DFT results

* rhombohedral TlPb6BiNiSi6O21 in R32, rhombohedral: r²SCAN (remark: the magnetic order is undecided) magnetic moment 0.00 μB per atom
* orthorhombic PdZn in Cmmm, orthorhombic: r²SCAN magnetic moment 0.00 μB per atom
* orthorhombic Ge2SbAs3 in Pmc21, orthorhombic: r2SCAN+rVV10 magnetic moment 0.00 μB per atom
* monoclinic CsRbSiO3 in C2/m, monoclinic: PBE0 magnetic moment 0.00 μB per atom
* orthorhombic BaSiN2 in Cmce, orthorhombic: r²SCAN magnetic moment 0.00 μB per atom
* orthorhombic LaPrNiN2 in Pnma, orthorhombic: r²SCAN (remark: 4f moments left out) magnetic moment 0.00 μB per atom
* CaFe3Ti4O12 in R3: HSE (remark: the magnetic order is undecided) magnetic moment 0.60 μB per atom
* cubic Ba2HfTaO6 in Fm-3m, cubic: r2SCAN+rVV10 magnetic moment 0.00 μB per atom
* tetragonal RbUSbO6 in P41, tetragonal: r²SCAN magnetic moment 0.00 μB per atom
* Bi in Im-3m: r2SCAN+rVV10 magnetic moment 0.00 μB per atom
* tetragonal LaCoSn in P4/nmm, tetragonal: r²SCAN magnetic moment 0.00 μB per atom
* rhombohedral Mg2Hf2(CN2)3N2 in R-3m, rhombohedral: r²SCAN magnetic moment 0.00 μB per atom
* inverse Heusler Fe2CoGa: OFR2 magnetic moment 1.34 μB per atom; vs lab value: Fe2CoGa (L2_1, Fm-3m): saturation moment per atom = 1.27 μB
* tetragonal Sm4Si2O7Se3 in I41/amd, tetragonal: r2SCANh (remark: 4f moments left out) magnetic moment 0.00 μB per atom
* orthorhombic PaRuGe in Cmcm, orthorhombic: r²SCAN magnetic moment 0.00 μB per atom
* tetragonal Cd2AuGaTe4 in I-4, tetragonal: r2SCAN+rVV10 magnetic moment 0.00 μB per atom
* tetragonal LiPdPtSb in P4/nmm, tetragonal: r²SCAN magnetic moment 0.00 μB per atom
* orthorhombic Fe3Co2NiSi2 in Amm2, orthorhombic: r²SCAN magnetic moment 1.36 μB per atom
* tetragonal HfTa3C2N2 in P4/mmm, tetragonal: GGA-PBEsol magnetic moment 0.00 μB per atom
* rhombohedral MgFeGe(PO4)3 in R3c, rhombohedral: r2SCAN+U magnetic moment 0.00 μB per atom
* monoclinic Ca2AlVO6 in P21/c, monoclinic: r2SCAN+U magnetic moment 0.00 μB per atom
* monoclinic (OF2)(SF6) in Cm, monoclinic: r2SCAN+rVV10 magnetic moment 0.00 μB per atom
* Te3Se3 in R3: r²SCAN magnetic moment 0.00 μB per atom
* tetragonal TlGaTe2 in I4/mcm, tetragonal: r2SCAN+rVV10 magnetic moment 0.00 μB per atom
* V2SiO4 in Pmma: r2SCAN+U magnetic moment 0.00 μB per atom
* V3Si2N6 in R3m: r²SCAN (remark: the magnetic order is undecided) magnetic moment 0.05 μB per atom
* rhombohedral ScAl5C4O in R3m, rhombohedral: r2SCAN+rVV10 magnetic moment 0.00 μB per atom
* ScInMoO6 in Pnc2: r²SCAN magnetic moment 0.00 μB per atom
* rhombohedral MgAlBiTe in R3m, rhombohedral: r2SCAN+rVV10 magnetic moment 0.00 μB per atom
* triclinic TiV2O7 in P-1, triclinic: r2SCAN+U magnetic moment 0.00 μB per atom
* tetragonal Ni2HfS4 in I41/a, tetragonal: r²SCAN magnetic moment 0.00 μB per atom
* Pb3As2 in R-3m: optB86b-vdW magnetic moment 0.00 μB per atom